{"compound": "InNbO4", "space_group": "P2/c", "method": "AM05", "remark": "doubtful", "mh* (harmonic average over directions) [m_0]": 1.954}
{"compound": "calcium zirconium oxide (CaZrO3)", "space_group": "No. 63", "method": "r²SCAN", "electron band mass [m_0]": 0.66}
{"compound": "TaCo2Ni intermetallic", "space_group": "No. 119", "method": "HSE", "calculated energy band gap [eV]": 0.00}
{"compound": "thallium niobium fluoride (TlNbF8)", "space_group": "No. 38", "method": "SCAN+rVV10", "calculated minimum vertical band gap [eV]": 2.873}
{"compound": "Ag6SnSO8", "space_group": "No. 141", "method": "r²SCAN", "mean atomic volume [Å³ per atom]": 14.5}
{"compound": "MgPd5Al4 intermetallic", "space_group": "No. 123", "method": "PET-OMAD-S (machine-learned potential)", "G_VRH [GPa]": 47.91, "Hill-averaged Young's modulus [GPa]": 128.3, "elastic stiffness c11 [GPa]": 166.4, "elastic stiffness c12 [GPa]": 120.4, "elastic stiffness c13 [GPa]": 115.6, "elastic stiffness c33 [GPa]": 161.8}
{"compound": "CsPbCO3H", "space_group": "No. 187", "system": "at 4.5 GPa", "method": "DFT-LDA", "mean atomic volume [Å³ per atom]": 15.5}
{"compound": "Zr2GeAs3", "space_group": "No. 115", "method": "PET-MAD-S 1.6 (machine-learned potential)", "elastic stiffness c44 [GPa]": 37.04, "Poisson's ratio (Voigt–Reuss–Hill average)": 0.270, "aggregate compressional wave velocity VP [km s⁻¹]": 4.899, "aggregate shear-wave velocity VS [km s⁻¹]": 2.749, "θD from the mean sound velocity [K]": 340.3}
{"compound": "GaAlSe3", "space_group": "Cmc21", "method": "GLLB-SC", "electron band mass [m_0]": 0.21}
{"compound": "ZnSiS", "space_group": "P3m1", "method": "HSE", "calculated energy band gap [eV]": 0.00}
{"compound": "Sr2CdGeN", "space_group": "No. 11", "system": "-1% biaxial strain in the (001) plane", "method": "r2SCAN+D3(BJ)", "density of states N(E) averaged over approximately EF ± 0.2 eV [states/eV per atom]": 0.432, "strain energy [meV/atom]": 1.700, "avg. in-plane stress (+ = tension) [GPa]": -1.086}
{"compound": "Mn2FePd9 intermetallic", "space_group": "No. 164", "system": "on the lattice of Mn2FeNi9", "method": "r²SCAN", "calculated energy band gap [eV]": 0.00}
{"compound": "WAl5", "space_group": "R32", "system": "-2% biaxial strain in the (10-10) plane", "method": "GGA-PBEsol", "density of states N(E) averaged over approximately EF ± 0.2 eV [states/eV per atom]": 0.248, "strain energy [meV/atom]": 11.48, "avg. in-plane stress (+ = tension) [GPa]": -6.078}
{"compound": "Ta3Co4Al intermetallic", "space_group": "No. 123", "method": "PBEsol+DMFT", "largest long-lived d-shell local moment in the paramagnetic state [Bohr magnetons]": 0.184, "max. instantaneous d moment [Bohr magnetons]": 1.432, "quasiparticle mass enhancement": 1.347}
{"compound": "Hg2Zn3Se3Te2", "space_group": "No. 160", "method": "SevenNet-0 (machine-learned potential)", "G_VRH [GPa]": 13.39, "Hill-averaged Young's modulus [GPa]": 36.40, "elastic stiffness c11 [GPa]": 62.35, "elastic stiffness c12 [GPa]": 32.66, "elastic stiffness c13 [GPa]": 31.29, "elastic stiffness c33 [GPa]": 73.35}
{"compound": "Fe4PtNi", "space_group": "P6/mmm", "method": "OFR2", "density of states N(E) averaged over approximately EF ± 0.2 eV [states/eV per atom]": 1.263, "spin polarization ratio near the Fermi energy [%]": 3.34, "largest on-site spin moment [Bohr magnetons]": 2.171}
{"compound": "RhNiSi3Ge", "space_group": "No. 11", "method": "DFT-LDA", "remark": "doubtful: the average over energy may be far from the value at the Fermi level itself, and can even change the other way", "density of states N(E) averaged over approximately EF ± 0.4 eV [states/eV per atom]": 0.272}
{"compound": "C5H6N2O5", "space_group": "P-1", "system": "at 2 GPa", "method": "HSE06+D3", "largest C–ligand distance in the first coordination shell [Å]": 1.492, "relative volume variation [%]": -9.278}
{"compound": "AgCuIn", "space_group": "I4/mmm", "method": "SCAN", "density of states N(E) averaged over approximately EF ± 0.2 eV [states/eV per atom]": 0.388}
{"compound": "cesium cobalt chloride (CsCoCl3)", "space_group": "No. 194", "method": "GGA-PBEsol", "calculated energy band gap [eV]": 0.00}
{"compound": "AuPd4 intermetallic", "space_group": "No. 139", "method": "vdW-DF-C09", "density of states N(E) averaged over approximately EF ± 0.2 eV [states/eV per atom]": 1.697}
{"compound": "Sr3Ca3As4P2", "space_group": "No. 189", "method": "HSE", "calculated minimum vertical band gap [eV]": 1.687}
{"compound": "LaHgPb intermetallic", "space_group": "No. 186", "method": "GGA-PBEsol", "bulk elastic modulus [GPa]": 55}
{"compound": "molybdenum vanadium selenide (Mo3VSe8)", "space_group": "No. 187", "method": "rMS-RPBEl", "remark": "doubtful: it includes the strain energy of another functional's geometry", "enthalpy of formation [eV per atom]": -0.60}
{"compound": "indium telluride (In2Te3)", "space_group": "No. 109", "method": "GGA-PBEsol", "cell parameter a [Å]": 8.044, "c-axis lattice parameter [Å]": 12.56, "crystallographic density Dx [g/cm3]": 5.003, "avg. NN distance rNN [Å]": 2.763, "experimental value": "In2Te3 (α, F-43m): density 5.79 g/cm³ (300 K)"}
{"compound": "C13H16Ru", "space_group": "No. 2", "system": "at 8 GPa", "method": "HSE06+D3(BJ)", "calculated minimum vertical band gap [eV]": 4.349}
{"compound": "cesium platinum antimonide (Cs2PtSb2)", "space_group": "No. 63", "method": "MACE-MPA-0 (machine-learned potential)", "bulk elastic modulus [GPa]": 17}
{"compound": "MnFeCoNi intermetallic", "space_group": "No. 160", "method": "PET-OMat-S (machine-learned potential)", "elastic stiffness c44 [GPa]": 89.75, "Poisson's ratio (Voigt–Reuss–Hill average)": -0.321, "aggregate compressional wave velocity VP [km s⁻¹]": 4.092, "aggregate shear-wave velocity VS [km s⁻¹]": 3.226, "θD from the mean sound velocity [K]": 463.7, "experimental value": "MnFeCoNi (Fm-3m): Poisson's ratio 0.22 (polycrystal)"}
{"compound": "VMo5Ge2", "space_group": "P-4m2", "method": "r²SCAN", "enthalpy of formation [eV per atom]": -0.23}
{"compound": "K3ClBr2", "space_group": "P-3m1", "method": "DFT-LDA", "bulk elastic modulus [GPa]": 22}
{"compound": "Fe2IrCo2NiGa2", "space_group": "No. 115", "method": "GGA-PBEsol", "bulk elastic modulus [GPa]": 215}
{"compound": "SrCuZnGe2", "space_group": "I-4m2", "method": "HSE", "enthalpy of formation [eV per atom]": -0.41}